Calculated properties

1. dissociative electron attachment to gas-phase ZrOCl yielding Cl⁻ and ZrO: CCSD(T)//ωB97X-D3(BJ) (remark: not checked against measurements; some of this molecule's thresholds have a large triples correction; a ground state's spin is unsure) Eth (thermochemical, 0 K) 1.21 eV
2. gas-phase dissociative ionization e⁻ + B(CH2SiMe3)Cl2 → BCl2⁺ + CH2SiMe3 + 2 e⁻: r2SCAN-D4//ωB97X-D3(BJ) (remark: not checked against measurements) Eth (thermochemical, 0 K) 11.78 eV
3. Si(OH)2⁺ + OH + 2e⁻ channel in electron ionization of gas-phase Si(OH)3: B2GP-PLYP-D3(BJ)//ωB97X-D3(BJ) (remark: not checked against measurements) Eth (thermochemical, 0 K) 12.40 eV
4. the gas-phase ion-pair formation e⁻ + SiH2(OMe) → SiH(OMe)⁺ + H⁻ + e⁻: B2GP-PLYP-D3(BJ)//ωB97X-D3(BJ) (remark: not checked against measurements) Eth (thermochemical, 0 K) 10.08 eV